Computed values

Crystal, Case, Functional, Mean Bader charge of Ca [e], Mean Bader charge of Hf [e], Mean Bader charge of W [e], Mean Bader charge of O [e]
"Ca,W-codoped polar orthorhombic HfO2 (Pca2₁) with 3.12% Ca and 3.12% W on the cation sites", "stress-free, one quasi-random Hf30CaWO64 cell", r2SCAN+rVV10, 1.58, 2.73, 3.14, -1.35